Relaxed structures from a DFT study of AlH3(N(CH3)3) adsorbed on Al/Ni-terminated NiAl(110) precovered with 3.0 (EtCp) per nm²

They can include metastable forms and reference structures, such as a clean host or a free molecule. Learned potentials proposed many of the starting structures, and made any amorphous part.

A slab (Al57C38H57NNi56), relaxed in rev-vdW-DF2 with the first 56 atoms held:
209
Lattice="14.112 0 0 -4.704 11.6418 0 0 0 27.5" pbc="T T F"
Ni 0 0 6
Ni 7.056 0 6
Al 4.704 0.832 6
Al 11.76 0.832 6
Ni 2.352 1.663 6
Ni 9.408 1.663 6
Al 0 2.495 6
Al 7.056 2.495 6
Ni 4.704 3.326 6
Ni 11.76 3.326 6
Al 2.352 4.158 6
Al 9.408 4.158 6
Ni 0 4.989 6
Ni 7.056 4.989 6
Al -2.352 5.821 6
Al 4.704 5.821 6
Ni 2.352 6.652 6
Ni 9.408 6.652 6
Al 0 7.484 6
Al 7.056 7.484 6
Ni -2.352 8.316 6
Ni 4.704 8.316 6
Al 2.352 9.147 6
Al 9.408 9.147 6
Ni 0 9.979 6
Ni 7.056 9.979 6
Al -2.352 10.81 6
Al 4.704 10.81 6
Ni 3.528 0 8.037
Ni 10.584 0 8.037
Al 1.176 0.832 8.037
Al 8.232 0.832 8.037
Ni 5.88 1.663 8.037
Ni 12.936 1.663 8.037
Al 3.528 2.495 8.037
Al 10.584 2.495 8.037
Ni 1.176 3.326 8.037
Ni 8.232 3.326 8.037
Al -1.176 4.158 8.037
Al 5.88 4.158 8.037
Ni 3.528 4.989 8.037
Ni 10.584 4.989 8.037
Al 1.176 5.821 8.037
Al 8.232 5.821 8.037
Ni -1.176 6.652 8.037
Ni 5.88 6.652 8.037
Al 3.528 7.484 8.037
Al 10.584 7.484 8.037
Ni 1.176 8.316 8.037
Ni 8.232 8.316 8.037
Al -1.176 9.147 8.037
Al 5.88 9.147 8.037
Ni -3.528 9.979 8.037
Ni 3.528 9.979 8.037
Al 1.176 10.81 8.037
Al 8.232 10.81 8.037
Al 4.709 0.837 10.007
Al -0.008 2.487 10.019
Al 7.054 2.498 10.007
Ni 11.763 3.323 9.988
Al 9.418 4.145 10.028
Ni -0.019 5 10.042
Al 9.395 9.14 10.046
Ni -0.019 9.94 10.049
Al -2.367 10.823 10.047
Ni 2.377 11.614 10.04
Ni 0.016 0.014 10.067
Al 11.746 0.814 10.075
Ni 9.433 1.638 10.066
Ni 2.345 1.673 10.126
Ni 4.673 3.314 10.096
Al 2.376 4.161 10.075
Ni 7.073 5.01 10.063
Al -2.334 5.831 10.062
Al 4.696 5.793 10.065
Ni 9.403 6.649 10.079
Ni 2.349 6.657 10.066
Al -0.005 7.484 10.127
Al 7.083 7.488 10.067
Ni -2.323 8.308 10.082
Ni 4.731 8.335 10.075
Al 2.349 9.138 10.082
Ni 7.039 9.966 10.123
Al 4.714 10.806 10.136
Ni 3.54 0.065 11.907
Ni 5.895 1.666 11.924
Ni 12.955 1.686 11.945
Ni 1.132 3.295 11.916
Ni 8.235 3.284 11.928
Ni 10.587 4.981 11.941
Ni 5.904 6.594 11.949
Ni -3.568 9.991 11.938
Al 1.165 5.781 12.041
Al 3.579 7.46 12.028
Al 1.108 10.862 12.036
Al 8.2 0.867 12.096
Al 10.617 2.563 12.119
Al -1.205 4.093 12.104
Al 5.923 4.112 12.099
Al 10.602 7.464 12.095
Ni 1.251 8.267 12.148
Ni 8.31 8.297 12.078
Al 5.909 9.105 12.138
Ni 3.406 10.012 12.126
Al 8.239 10.857 12.099
Ni 10.585 0.122 12.193
Ni 3.509 4.974 12.154
Al 8.291 5.727 12.194
Ni -1.19 6.551 12.166
Al -1.233 9.251 12.16
Al 3.582 2.489 12.312
Al 1.136 0.85 12.413
H 6.406 6.78 14.003
C 3.593 10.952 14.04
C 9.509 0.183 14.121
C -0.197 6.45 14.116
C 7.502 6.747 14.115
C 1.028 7.302 14.069
C -1.313 7.356 14.141
C 0.618 8.679 14.125
C 4.019 9.58 14.081
C 5.938 10.939 14.141
C -0.848 8.746 14.186
C 5.489 9.534 14.15
C 3.299 4.462 14.282
C 8.327 7.913 14.349
H 2.275 4.814 14.37
H 7.965 8.936 14.397
C 1.394 0.437 14.541
H 2.484 0.445 14.451
C 3.609 3.04 14.517
H 0.414 4.388 14.493
H 1.966 6.971 14.521
H -2.277 7.053 14.544
H 3.413 8.785 14.52
H 1.25 9.47 14.533
H -3.603 9.85 14.482
H 2.643 11.285 14.465
H 8.794 2.183 14.635
H 7.871 4.588 14.616
C 8.231 5.614 14.603
H 6.885 11.248 14.59
H 2.827 2.305 14.692
H 6.353 1.564 14.79
H -1.266 4.735 14.809
C 4.39 5.199 14.831
H 5.955 8.824 14.842
H -1.349 9.484 14.82
C -3.965 10.816 14.83
H 4.387 0.132 14.936
C -0.253 5.16 14.914
H 4.439 6.284 14.888
C 9.505 1.419 15.003
H 10.506 1.882 14.955
C 9.48 7.463 15.056
C 4.855 2.983 15.2
C 9.426 6.074 15.21
C 0.662 1.437 15.29
H 0.893 2.501 15.331
C 5.321 4.301 15.369
H 10.646 4.327 15.364
H 10.239 8.114 15.487
C 5.631 1.776 15.61
C 9.062 11.066 15.658
C 4.814 0.515 15.877
C 13.711 0.831 15.939
H 6.244 4.578 15.874
C 10.367 5.202 15.98
H 8.38 10.321 16.071
H 11.296 5.752 16.197
H 0.745 11.358 16.295
C 9.161 1.04 16.45
H 12.451 2.492 16.433
C 0.077 5.381 16.394
H 3.204 7.552 16.354
H 8.114 0.718 16.529
H 6.24 2.041 16.492
H 1.111 5.731 16.53
H 3.988 0.7 16.582
H 9.797 0.212 16.8
H -0.599 6.13 16.838
H 11.814 0.917 16.922
C 12.738 1.512 16.855
H -0.033 4.444 16.961
H 2.867 10.061 17.049
H 9.303 1.895 17.126
H 8.819 4.176 17.135
H 0.917 8.611 17.09
C 9.756 4.727 17.308
H 10.45 4.065 17.849
Al 3.497 7.288 17.916
H 9.52 5.585 17.954
C 2.861 10.09 18.147
H 0.104 2.324 18.244
C 0.93 8.63 18.189
C 13.3 1.714 18.271
H 4.951 7.726 18.449
H 3.892 10.219 18.5
H 2.243 10.937 18.491
H 2.795 6.004 18.579
H 0.543 7.674 18.565
H 0.292 9.455 18.55
H 13.561 0.747 18.726
N 2.324 8.81 18.66
H 12.569 2.216 18.924
C 2.362 8.802 20.14
H 1.976 7.843 20.505
H 3.401 8.92 20.474
H 1.749 9.625 20.546

A slab (Al57C38H57NNi56), relaxed in rev-vdW-DF2 with the first 56 atoms held:
209
Lattice="14.112 0 0 -4.704 11.6418 0 0 0 30" pbc="T T F"
Ni 0 0 6
Ni 7.056 0 6
Al 4.704 0.832 6
Al 11.76 0.832 6
Ni 2.352 1.663 6
Ni 9.408 1.663 6
Al 0 2.495 6
Al 7.056 2.495 6
Ni 4.704 3.326 6
Ni 11.76 3.326 6
Al 2.352 4.158 6
Al 9.408 4.158 6
Ni 0 4.989 6
Ni 7.056 4.989 6
Al -2.352 5.821 6
Al 4.704 5.821 6
Ni 2.352 6.652 6
Ni 9.408 6.652 6
Al 0 7.484 6
Al 7.056 7.484 6
Ni -2.352 8.316 6
Ni 4.704 8.316 6
Al 2.352 9.147 6
Al 9.408 9.147 6
Ni 0 9.979 6
Ni 7.056 9.979 6
Al -2.352 10.81 6
Al 4.704 10.81 6
Ni 3.528 0 8.037
Ni 10.584 0 8.037
Al 1.176 0.832 8.037
Al 8.232 0.832 8.037
Ni 5.88 1.663 8.037
Ni 12.936 1.663 8.037
Al 3.528 2.495 8.037
Al 10.584 2.495 8.037
Ni 1.176 3.326 8.037
Ni 8.232 3.326 8.037
Al -1.176 4.158 8.037
Al 5.88 4.158 8.037
Ni 3.528 4.989 8.037
Ni 10.584 4.989 8.037
Al 1.176 5.821 8.037
Al 8.232 5.821 8.037
Ni -1.176 6.652 8.037
Ni 5.88 6.652 8.037
Al 3.528 7.484 8.037
Al 10.584 7.484 8.037
Ni 1.176 8.316 8.037
Ni 8.232 8.316 8.037
Al -1.176 9.147 8.037
Al 5.88 9.147 8.037
Ni -3.528 9.979 8.037
Ni 3.528 9.979 8.037
Al 1.176 10.81 8.037
Al 8.232 10.81 8.037
Al 4.721 0.812 10.017
Al 11.765 0.806 10.016
Ni 2.394 1.663 10.043
Al 0.013 2.467 9.99
Ni 11.75 3.327 10.041
Ni -0.005 5.002 10.041
Al 4.693 5.767 10.04
Al 7.086 7.468 10.04
Ni 4.74 8.303 10.026
Ni 2.347 11.615 9.999
Ni 9.407 1.656 10.06
Al 7.076 2.482 10.07
Ni 4.698 3.293 10.094
Al 2.389 4.14 10.071
Al 9.418 4.147 10.147
Ni 7.079 4.968 10.086
Al -2.331 5.811 10.102
Ni 9.416 6.616 10.141
Ni 2.34 6.653 10.059
Al 0.014 7.483 10.127
Ni -2.292 8.34 10.12
Al 9.433 9.124 10.065
Al 2.394 9.15 10.09
Ni 0.022 9.933 10.115
Ni 7.07 9.943 10.086
Al -2.347 10.796 10.08
Al 4.696 10.776 10.053
Ni 9.415 11.586 10.082
Ni 3.586 0.031 11.947
Ni 12.966 1.636 11.908
Ni 1.159 3.229 11.911
Ni 5.881 6.601 11.904
Ni 5.888 11.615 11.935
Ni 5.858 1.616 11.971
Al 1.231 5.712 12.034
Al 3.596 7.41 11.998
Al 10.675 7.445 12.036
Ni 8.23 8.323 12.037
Al 8.2 0.733 12.058
Al 1.21 0.806 12.082
Al 10.652 2.407 12.096
Al -1.126 4.053 12.062
Al 5.906 4.083 12.114
Ni 3.577 4.905 12.141
Ni 1.316 8.334 12.105
Ni -3.528 9.941 12.112
Al 1.2 10.84 12.105
Ni 8.283 3.131 12.151
Ni 10.688 4.983 12.207
Al 8.188 5.834 12.175
Ni -1.069 6.523 12.187
Al 5.906 9.073 12.158
Ni 3.681 9.941 12.164
Al 8.183 10.871 12.186
Al 3.538 2.421 12.332
Al -1.147 9.226 12.295
C 10.031 8.882 13.935
C 0.234 6.435 13.979
C 1.328 7.446 13.988
H 3.03 9.598 13.951
C 9.44 3.06 14.056
C 8.176 3.742 14.122
C -1.022 7.158 14.12
C 8.578 8.648 14.052
C 0.715 8.739 14.059
C 10.529 4.069 14.158
C 8.422 5.186 14.193
C 9.882 5.348 14.182
C -3.834 10.286 14.203
C 3.55 4.632 14.266
H 10.745 8.131 14.29
C -0.75 8.612 14.291
C 4.061 9.726 14.337
H 2.919 5.515 14.386
H 2.302 7.251 14.444
C 8.015 9.927 14.443
H 9.57 2.056 14.468
H 1.94 3.056 14.473
H 7.282 3.273 14.521
H 0.368 5.46 14.461
H 8.189 7.736 14.507
H 1.233 9.593 14.508
H -2.873 10.684 14.515
H 12.297 2.909 14.615
C 2.998 3.312 14.567
H 10.352 6.217 14.643
H 4.703 7.568 14.628
C 9.02 10.886 14.587
H -1.843 6.704 14.68
H 6.972 10.091 14.715
H 0.063 1.34 14.793
H 7.803 5.814 14.843
H -1.662 4.634 14.932
C 4.873 4.632 14.854
H 5.537 5.495 14.871
H 8.61 0.218 15.038
C 11.753 3.784 15.005
C 4.751 8.607 14.957
H 12.507 0.882 15.166
C 4.351 10.873 15.168
C 13.556 0.561 15.273
H 2.935 0.715 15.329
C 3.95 2.578 15.288
C 5.098 3.399 15.458
H 4.678 0.597 15.598
C -1.175 9.205 15.639
H -1.027 10.294 15.62
C 3.783 1.202 15.839
H -2.246 9.036 15.821
H 5.993 3.095 16.002
C 5.436 9.058 16.078
C 5.182 10.47 16.203
C 11.378 3.553 16.476
H 10.744 2.662 16.598
H 6.336 7.197 16.596
H 0.691 8.816 16.732
C 13.918 0.444 16.763
C -0.387 8.607 16.816
H 0.838 0.086 16.894
H 10.822 4.411 16.885
H -0.509 7.514 16.866
H 7.35 8.607 16.933
C 6.308 8.233 16.976
H 5.587 11.116 16.984
H 12.281 3.409 17.088
H -0.281 1.419 17.265
H 8.543 11.375 17.27
C 3.551 1.21 17.357
H 2.643 1.778 17.608
H 3.43 0.185 17.742
H -0.741 9.026 17.77
H 4.391 1.683 17.888
H 3.142 11.46 17.959
H 1.369 11.621 18.149
H 2.156 10.018 18.349
C 5.849 8.222 18.439
H 4.824 7.832 18.521
C 2.266 11.104 18.514
H 5.86 9.238 18.86
H 6.507 7.594 19.057
H 8.718 2.012 19.32
H 6.025 2.343 19.706
H 4.515 11.025 19.914
N 2.439 11.39 19.959
Al 7.425 1.767 20.255
H 3.522 9.587 20.318
H 0.364 11.502 20.336
C 3.633 10.674 20.463
H 1.073 9.869 20.569
C 1.237 10.951 20.705
H 3.763 10.895 21.53
H 7.654 1.796 21.846
H 1.374 11.169 21.772
